Computed values

At the DFT (PBEsol) level, Mg4SrBaSb4 (No. 12) shows a directional harmonic mean hole mass ⟨1/mh*⟩⁻¹ of 0.220 mₑ, an arithmetic mean of the Voigt and Reuss shear moduli of 26.16 GPa, an isotropic Young's modulus in the Voigt–Reuss–Hill (VRH) scheme of 64.48 GPa, a highest Gamma-point phonon wavenumber of the calculated cell of 266.9 cm-1, an energy relative to the composition-weighted average of BaMg2Sb2 and SrMg2Sb2 in their P-3m1 forms of 3.446 meV/atom and a Poisson's ratio (Hill) of 0.232.
According to PBE+D3(BJ), wurtzite BeS (No. 186) has a directional harmonic mean hole mass ⟨1/mh*⟩⁻¹ of 0.580 mₑ.
At the TASK level, Ca3NSb (No. 221) (+1.6% strain along the [001] axis, no transverse cell relaxation) shows a directional harmonic mean hole mass ⟨1/mh*⟩⁻¹ of 0.275 mₑ.
At the DFT (PBE) level, antifluorite Na2Se (pressurized to 0.5 GPa) (remark: doubtful) shows a directional harmonic mean hole mass ⟨1/mh*⟩⁻¹ of 0.764 mₑ.
At the DFT (PBEsol) level, GaSc2N3 (No. 139) shows a directional harmonic mean hole mass ⟨1/mh*⟩⁻¹ of 0.338 mₑ, an arithmetic mean of the Voigt and Reuss shear moduli of 144.5 GPa, an isotropic Young's modulus in the Voigt–Reuss–Hill (VRH) scheme of 352.7 GPa, a C11 of 418.0 GPa and a C12 of 69.47 GPa.
At the DFT (PBE) level, AlGaN2 (No. 160) ((0001) in-plane biaxial strain of +1.6%, no out-of-plane cell relaxation) shows a directional harmonic mean hole mass ⟨1/mh*⟩⁻¹ of 0.473 mₑ.
According to DFT (r2SCAN), ZnMg3O4 (No. 221) (remark: doubtful) has a directional harmonic mean hole mass ⟨1/mh*⟩⁻¹ of 0.943 mₑ.
According to DFT (PBE), Li8SeO3 (No. 221) has a directional harmonic mean hole mass ⟨1/mh*⟩⁻¹ of 0.952 mₑ, an arithmetic mean of the Voigt and Reuss shear moduli of 29.09 GPa, an isotropic Young's modulus in the Voigt–Reuss–Hill (VRH) scheme of 74.70 GPa, a highest Gamma-point phonon wavenumber of the calculated cell of 714.7 cm-1, a Poisson's ratio (Hill) of 0.284 and a longitudinal acoustic velocity (polycrystalline average) of 6.365 km s⁻¹.